[r2SCAN meta-GGA] Σ11 (554)/(-1-18)[1-10] asymmetric tilt grain boundary in bcc Mo: shortest Mo-Mo distance = 2.40 Å
[r2SCAN meta-GGA] (31-42) TB in MoP (WC structure): shortest Mo-Mo distance = 2.65 Å, shortest Mo-P distance = 2.34 Å, shortest P-P distance = 2.18 Å